DFT results

Calculations on Zn2Pb (Fd-3m) with r2SCAN yield a near-Fermi-level density of states (DOS, window half-width ≈ 0.2 eV) of 0.433 states/eV per atom.
Calculations on BaYFe3O7 (Cmm2) with r2SCAN yield a largest local magnetic moment (spin contribution) of 3.940 μ_B.